Calculated properties

- La<sub>2</sub>Pt<sub>3</sub>Hg<sub>3</sub> [Amm2, no. 38]: PET-OMAD-S (machine-learned potential) bulk modulus B 84 GPa
- V<sub>10</sub>Fe [C2/m, no. 12]: DFT (PBEsol) bulk modulus B 208 GPa
- Mn<sub>3</sub>PdNi<sub>4</sub> [Pmm2, no. 25]: PET-OMat-S (machine-learned potential) (remark: not the ground state) bulk modulus B 147 GPa
- Mn<sub>3</sub>Sn<sub>2</sub>S<sub>2</sub> [R-3m, no. 166]: SevenNet-l3i5 (machine-learned potential) bulk modulus B 99 GPa
- ZnSiO<sub>3</sub> (zinc metasilicate) [R3c, no. 161]: SevenNet-0 (machine-learned potential) bulk modulus B 215 GPa [expt.: ZnSiO3 (high-pressure P21/c clinopyroxene): bulk modulus 68 GPa (high-pressure phase, K0 referred to zero pressure)]
- Ta<sub>3</sub>Mn<sub>8</sub>Cd [P3m1, no. 156]: MACE-MPA-0 (machine-learned potential) bulk modulus B 196 GPa
- CsNaInBi [R3m, no. 160]: PET-OMAD-S (machine-learned potential) bulk modulus B 13 GPa
- CoAl<sub>5</sub> [P4/mmm, no. 123]: EAM (force field) bulk modulus B 82 GPa